Computed values

intermetallic Pt3In5 in C2/m, no. 12, vacancy: Pt1 by r2SCAN, with the LDA for the positron (remark: may be too large) => share of the positron within 2 Å of the missing Pt1 35 %